Simulation summary

| Compound | Symmetry | System | Method | Remark | Result |
|---|---|---|---|---|---|
| Ta$_{2}$C | P$\bar{3}$m1 | B$_\text{i}$, under 1 bar each of B2H6 and H2, if no compound forms | RPBE on rescaled r2SCAN geometries | not checked against measurements; beyond the dilute limit, so only a formal value | log10 of the boron solubility (atoms per host atom) at 100 °C 3.6; log10 of the boron solubility (atoms per host atom) at 400 °C 4.1; log10 of the boron solubility (atoms per host atom) at 800 °C 4.5 |
| Ga_i in amorphous La$_{2}$O$_{3}$ | - | charge +3, mean over cells | r2SCAN | a learned potential made the glass | Bader net charge q$_{B}$ of Ga at the top of the migration barrier 1.78 e; N↑ − N↓ at the saddle point of migration 0.0 μ_B; nearest-neighbour distance of Ga at the migration saddle point 1.79 Å; strain energy of the amorphous host at the migration saddle point 6.63 eV |
| hydrogen-passivated Si(100)-2×1 surface with one hydrogen atom on each dimer atom | - | etch step Br2(g) → Br (on a further Si) + Br (on a further Si), with the surface's Si-Si parted, and Si-H formed (the first reaction of Br2 near the Si-Si back bond of (*Si)SiBr3; once the site has reacted with 2 HBr), 1.18 nm² cell | HSE06-D3(BJ)//r2SCAN+rVV10 | its electronic state is in doubt; its k-points omit Γ, so the gap may be too wide | calculated thin-slab bandgap (transition state, surface states included) 0.47 eV |
| a-InGaZnO (In:Ga:Zn = 3:1:2) | - | In atom (bonded to 6 O; 3.77 Å from the defect) at an O vacancy holding one H (charge -1; as H on metal; the missing O was bonded to 1 In and 2 Zn; nearest metals Zn at 1.8 Å, Zn at 2.0 Å, In at 2.1 Å, In at 3.3 Å and Ga at 3.4 Å) | r2SCAN | not checked against measurements; a learned potential made the glass; it may ionize in a larger cell; metals trap two of the electrons, and in HSE06 such forms are almost never as stable as charge +1; without the cell's charged background, about 0.2 eV higher per unit of positive charge; with the core hole its sign may differ | initial-state ΔBE(In 1s) vs. the In mean in the defect-free film -0.27 eV; In 1s binding energy shift in the initial-state approximation, relative to the same atom without the defect -0.34 eV |
| ordered In$_{0.25}$Al$_{0.75}$P | P$\bar{4}$3m | Hf$_\text{Al}$, an ordered alloy | DD-RSH-CAM | this method missed its lab check on levels | no-phonon line energy for hole trapping by the defect in charge state 0 2.02 eV; structural relaxation energy after a defect of charge 0 captures a hole 0.13 eV; PL peak position for radiative hole capture by the 0 charge state 1.88 eV; emission bandwidth at 300 K for hole capture by a center of charge 0 0.20 eV |
| Mo(CO)6 bound to hydroxylated monoclinic HfO2(001), areal density of bridging OH 7.6/nm² | - | molecular adsorption, coverage 0.95 nm⁻² | r2SCAN+rVV10 | - | length of the shortest adsorbate-to-surface O-Hf bond 3.04 Å; length of the shortest O-H···O H-bond, measured from the surface H atom to the acceptor 2.26 Å; largest Mo-C bond length change upon adsorption -0.025 Å |
| NbB$_{2}$ | P6/mmm | interstitial Mn (Mn$_\text{i}$) diffusion | r2SCAN | - | magnetic moment of the manganese atom in the minimum-energy configuration 0 μ_B; relaxation volume in the lowest-energy state 17.7 Å3; shortest Mn-B distance in the lowest-energy state 1.92 Å |
| 4H-SiC | - | Mg$_\text{Si}$–H$_\text{i}$ pair, in its lowest form at each charge | HSE06 | not checked against measurements | trap level E$_{t}$ − E$_{v}$ (−1/0) 0.72 eV; rate of change with pressure of E$_{T}$ − E$_{V}$ for the (0/-1) level 1 meV/GPa; linear pressure coefficient of E$_{CBM}$ − ε(0/-1) 1 meV/GPa |
| tetragonal GeO$_{2}$ | - | Ge-site vanadium | r2SCAN with HSE06 band edges | this method missed its lab check on levels | E$_{ZPL}$ (electron capture, initial charge +1) 2.42 eV; structural relaxation energy after a defect of charge +1 captures an electron 0.71 eV; mean energy of the phonons coupled to electron capture by a center of charge +1 85 meV; lower bound on the HR factor for electron capture at charge +1 8.4; classical nonradiative multiphonon (NMP) barrier for electron capture in charge state +1 1.02 eV; full width at half maximum of the emission band at 300 K for electron capture at charge +1 0.60 eV |
| clean MgO(100) surface | - | surface O atom (bonded to 5 Mg, and to Si of the adsorbate; 0.1 Å above the adsorbate-free surface's top heavy atom) beside intact adsorbed SiH2(NEt2)2, coverage 0.57 per nm² | r2SCAN+rVV10 | - | distance from O to its nearest bonded Mg neighbour 2.19 Å; maximum bond distance r$_{max}$(O–Mg) 2.27 Å; surface–adsorbate O–Si bond length 1.73 Å |
| amorphous In-Ga-Zn oxide (In:Ga:Zn = 1:1:2) | - | Zn atom (bonded to 4 O; 2.84 Å from the defect) at an O vacancy with one H 3.4 Å away (charge -1; as H on metal; the missing O was bonded to 1 Ga and 3 Zn; the metals nearest to the vacant site are Zn at 1.5 Å, Ga at 1.6 Å, Zn at 2.8 Å, Zn at 3.3 Å and Zn at 3.4 Å) | HSE06 on r2SCAN geometries | such values missed their lab check; a learned potential made the glass; metals trap two of the electrons, and in HSE06 such forms are almost never as stable as charge +1 | QCC C_Q for Zn-67 18.8 MHz |
| O-site N with added H close to the a-Al$_{2}$O$_{3}$/a-InGaZnO$_{4}$ interface | - | 6.6 Å into the amorphous InGaZnO4 from interface 2 | HSE06 | one site in one model; the passivant doesn't stay bonded at the defect | net spin magnetic moment in charge state +3 1 μ_B; largest atomic Hirshfeld spin population, on N, charge state +3 0.57 μ_B |
| glassy HfSiO$_{4}$ | - | reaction Hf-O + H2S → Hf-SH + H-O of one molecule with one Hf-O bond, at one 1.97 Å bond picked for a low product, with the attacked Hf bonded to 6 O, and the leaving O to 2 Hf at an angle of 107° to the bond | PBE0-D3(BJ) on r2SCAN+rVV10 geometries | the same calculation in r2SCAN+rVV10 missed its lab check on reaction energies; a learned potential made the glass; other bonds change too; the search is unsure in glasses with a metal; the attacked bond doesn't fully break | Δ$_{r}$E relative to the infinitely separated molecule and glass, negative if exoergic -1.23 eV |
| bare Ge(100), with buckled dimers (p(2×2)) | - | Ti atom (bonded to 4 N, and to Ge of the surface) of intact adsorbed Ti(NMe2)4, coverage 0.78 per nm² | r2SCAN ΔSCF on r2SCAN+rVV10 geometries | not checked against measurements; less sure, as electrons probably drifted into a level that the hole pulls down; less sure for a transition metal in a compound | core-level Ti 2p3/2 binding-energy shift (relative to Ti bonded to 4 N in gaseous Ti(NMe2)4) -0.03 eV; final-state (screening) part of the Ti 2p3/2 shift (relative to Ti bonded to 4 N in gaseous Ti(NMe2)4) -2.75 eV |
| amorphous indium gallium oxide with an atomic In:Ga ratio of 1:5 | - | O atom (bonded to 4 Ga at 1.89 to 2.28 Å), defect-free, quenched sample 4 | r2SCAN with semicore states | such values missed their lab check; a learned potential made the glass | oxygen-17 quadrupolar coupling C_Q -3.32 MHz |
| surface reaction HCOOH(ads) → CHOH(ads) + O(ads) on Cp-covered Rh(111) (1.9 Cp nm⁻²) | - | 1.57 nm² cell | rev-vdW-DF2 | this method missed its lab check on clean surfaces' barriers; any barrier to entering the layer is left out | saddle-point energy with respect to the gaseous reactant 0.23 eV |
| the aqueous cleavage of the Hf-O bond of Hf(OH)3-OHf(OH)3 (a cluster model of HfO2) by HF2⁻ with NH4⁺ | - | 3 further explicit waters, etchant at 1 mol/L, its parts already together, an alternative to the lowest path found, a path on which the metal first binds the new group | r2SCAN-D4/SMD//B3LYP-D4 | this method missed its lab check; the metal has fewer neighbors than in many solids, so may react far more easily than its film; the metal may hold too few waters; ωB97M-V's barriers on metals are below measured ones; forms with a further bridge, which can be much lower, were left out | Gibbs free energy barrier at 25 °C (largest rise from the reactants or any preceding minimum) 47.0 kJ/mol |
| α-cristobalite SiO2(101) with 2.4 OSiMe3 and 2.4 OH per nm² | - | surface C atom (bonded to 3 H, and to N of the adsorbate; 1.0 Å below the adsorbate-free surface's top heavy atom) beside reacted NH (turned into CH4N (with CH3 from the slab, on Si)), coverage 0.61 per nm² | r2SCAN+rVV10 | one of several forms of this termination; other products may be lower | distance from C to its nearest bonded H neighbour 1.09 Å; maximum bond distance r$_{max}$(C–H) 1.10 Å; surface–adsorbate C–N bond length 1.47 Å |
| surface reaction MoOBr$_{2}$_ads → MoBr$_{2}$_ads + O_ads on tetragonal MoSi$_{2}$(110) terminated by both Mo and Si atoms | - | - | harmonic transition-state theory on optB88-vdW//rev-vdW-DF2 | the same calculation in rev-vdW-DF2 missed its lab check on barriers | log10 of the rate constant of the forward reaction in s⁻¹ at 200 °C 3.3; log10 of the rate constant of the forward reaction in s⁻¹ at 300 °C 5.1; log10 of the rate constant of the forward reaction in s⁻¹ at 400 °C 6.3; log10 of the site-normalized backward rate constant in s⁻¹ at unit coverages, 300 °C 7.7 |
| amorphous indium gallium oxide with an atomic In:Ga ratio of 1:2 | - | Ga atom (bonded to 5 O; 3.54 Å from the defect) at an O vacancy (charge 0; the missing O was bonded to 3 Ga; nearest metals Ga at 1.6 Å, Ga at 1.7 Å, Ga at 2.3 Å, Ga at 2.9 Å and Ga at 3.1 Å) | HSE06 on r2SCAN geometries | such values missed their lab check; a learned potential made the glass | C_Q(⁷¹Ga) 14.1 MHz |
| pristine α-Al$_{2}$O$_{3}$(0001) | - | one impact of a neutral 25 eV Ar atom, incident along the normal, aimed at a point 0.1 Å from the highest Al atom, on a line that passes 0.10 Å from Al at the top and 1.61 Å from O 0.1 Å below the top, slab at 0 K, depths below the host's highest atom, negative above it | r2SCAN molecular dynamics | one trajectory, not a mean | kinetic energy of the projectile at t = 87.6 fs 1.74 eV; kinetic energy of the projectile at t = 108.6 fs 1.86 eV; kinetic energy of the projectile at t = 129.6 fs 1.86 eV; kinetic energy of the projectile at t = 150.6 fs 1.83 eV; kinetic energy of the projectile at t = 171.6 fs 1.79 eV |
| hydrogen-occupied oxygen vacancy (one H) in a-In-Al-Zn-O, metal atomic ratio In:Al:Zn = 3:1:2 | - | mean over sites | HISS | a learned potential made the glass; not checked against measurements | reaction energy per H for filling the vacancy from H$_{2}$ gas (negative = favorable), charge state 0 when empty and +1 when filled, Fermi level at the CBM -0.37 eV; reaction energy per H for filling the vacancy from H$_{2}$ gas (negative = favorable), charge state +2 when empty and +1 when filled, Fermi level at the CBM -0.58 eV |
| clean TiN(100) | - | one impact of a neutral 25 eV O atom, incident along the normal, aimed at a point 0.1 Å from the highest Ti atom, on a line that passes 0.10 Å from Ti 0.2 Å below the top and 0.10 Å from N 2.2 Å below the top, slab at 0 K, at the moment of the greatest force on the projectile | RPBE on r2SCAN geometries | not checked against measurements; the pseudopotentials make the closest collision's repulsion too high; one trajectory, not a mean | potential energy relative to the slab at rest and the projectile at infinity 21.01 eV |
| C$_{2}$H$_{2}$ adsorbed on silicon-terminated Mo$_{3}$Si(110) after deposition of 17.7 at./nm² of silicon | - | 1.35 nm² cell | rev-vdW-DF2 | the search may have missed a lower arrangement of the layer | d(C_ads–Si_surf), shortest 1.86 Å; d(C–H) in the adsorbate 1.10 Å; intramolecular C–C bond length of the adsorbed species 1.35 Å |
| ordered In$_{0.5}$Al$_{0.5}$P | P$\bar{4}$m2 | Co$_\text{In}$ | HSE06 | less sure for a partly filled d or f shell; this method missed its lab check | trap level E$_{t}$ − E$_{v}$ (−1/0) 0.31 eV; trap depth E$_{c}$ − E$_{t}$ (−1/0) 1.96 eV |
| low-density a-InGaZnO$_{4}$ (ρ = 4.75 g/cm³) | - | O atom (bonded to 2 In, 1 Ga and 1 Zn; 3.08 Å from the defect) at an O vacancy holding one H (charge -1; as H on metal; the missing O was bonded to 3 In; nearest metals In at 1.7 Å, In at 1.7 Å, In at 2.2 Å, Zn at 3.1 Å and Zn at 3.3 Å) | r2SCAN | not checked against measurements; a learned potential made the glass; it may ionize in a larger cell; metals trap two of the electrons, and in HSE06 such forms are almost never as stable as charge +1; without the cell's charged background, about 0.2 eV higher per unit of positive charge; with the core hole its sign may differ | initial-state ΔBE(O 1s) vs. the O mean in the defect-free film 0.11 eV; O 1s binding energy shift in the initial-state approximation, relative to the same atom without the defect 0.15 eV |
| clean m-ZrO$_{2}$($\bar{1}$11) | - | intact adsorbed CO2, coverage 0.75 per nm² | r2SCAN on r2SCAN+rVV10 geometries | - | vacuum-level shift upon adsorption (vs. the adsorbate-free surface) 0.38 eV |
| the aqueous cleavage of the Si-O bond of SiF-O at a corner of the prism Si6O9, on the edge between its two triangles, whose other corners bear H (a cluster model of SiO2) by H3PO4 | - | 3 further explicit waters, etchant at 1 mol/L, associative path | ωB97M-V/SMD//B3LYP-D4 | this method missed its lab check | Gibbs free energy of the product complex relative to the separated reactants at 25 °C 28.4 kJ/mol |
| h-BN | P6$_{3}$/mmc | Si$_\text{B}$–Si$_\text{B}$ pair, at the measured lattice, charge +1, spin 1/2, about C1 symmetry, nucleus: N with 3 B at 1.44 to 1.45 Å, 3.77 Å from the atom with the most spin | HSE06 | - | ¹⁴N Fermi contact hyperfine constant 1.93 MHz; axial part b of the ¹⁴N hyperfine interaction (A∥ = a$_{iso}$ + 2b) 0.39 MHz; ¹⁴N quadrupole coupling constant e²qQ/h -0.06 MHz; atomic spin population (Voronoi partitioning) 0.010 electrons; s-orbital spin population in the atom's PAW sphere 0.001 electrons; p-orbital spin population in the atom's PAW sphere 0.003 electrons |
| AlNi | Pm$\bar{3}$m | N atom adsorption on the (110) surface, unreconstructed, with the step along [1-11], on the vicinal (5 4 -1) surface with terraces 10.5 Å wide, one N per 9.9 Å of step, with N at the step, bonded to 1 Al of the step's edge, 1 Al of the terrace, 1 Ni of the step's foot and 1 Al of the step's foot | PBEsol | - | Δz above the unrelaxed step-edge atoms -0.74 Å; in-plane offset Δx from the unrelaxed step edge in the step-down direction 1.84 Å; minimum N-Al distance 1.90 Å |
| [Y(C$_{6}$H$_{4}$O$_{7}$)(H$_{2}$O)$_{5}$]⁻(aq) | - | dodecahedral, singlet, ligand bound by 1 alcohol O and 2 carboxyl O; ligand, in any protonation state: citrate | B3LYP-D4/C-PCM with 12 explicit outer waters | - | d$_{mean}$(Y–O_alc) 2.242 Å; average distance from yttrium to the coordinated carboxyl oxygen 2.369 Å; ⟨r(Y–OH2)⟩ 2.437 Å; number of H-bonds donated by the solute to the outer waters 6; number of H-bonds accepted by the solute from the outer waters 9 |
| Mg_Ir at the Σ5 (310)[001] STGB of CsCl-type IrAl | - | one solute atom per 0.85 nm² | RPBE | not checked against measurements | minimum segregation energy over all sites, relative to a substitutional site in bulk IrAl (negative if bound) -1.06 eV |